At the LDA on r2SCAN+rVV10 geometries level, a freestanding ZrO2 membrane with (001) faces and 6 cation layers, derived from the polar oIII polymorph (Pca2_1) (1 NH3 added per 27 Å² cell on each of the two surfaces, polar c axis, (+) and (−) faces those of the as-cut slab) (remark: not checked against measurements; the film left that phase as it relaxed, and what it became depends on the search; rough, as the bare film leaves this phase) shows a ΔE_ads per NH3 vs. the bare slab (exothermic if negative) of -1.718 eV. At the r2SCAN on r2SCAN+rVV10 geometries level, a slab model of the orthorhombic Pbcn HfO2 (111) surface (free-standing, 5 cation layers) (Miller indices referred to a 4.9 × 5.7 × 5.2 Å cell, 2 H2O adsorbed per 48 Å² surface cell on each side) (remark: the same calculation in r2SCAN+rVV10 missed its lab check; the bare film is only metastable; it may have no barrier to the lower form; only metastable) shows a ΔE_ads per H2O vs. the bare slab (exothermic if negative) of -1.864 eV. According to r2SCAN+rVV10, a free-standing (101) film of 8 cation layers cut from polar orthorhombic (Pca21) Hf0.5Zr0.5O2 (polar axis c, Hf and Zr in alternate planes, with 1 HF taken up on each face per 37 Å² cell) (remark: not checked against measurements; includes the effect of the field from its faces' net charge; the bare film is only metastable; it may have no barrier to the lower form; only metastable) has a ΔE_ads per HF vs. the bare slab (exothermic if negative) of -2.989 eV.